DFT results

MnPd5Zn2 (114) surface [I4/mmm] / DFT-r2SCAN / work function: 4.64 eV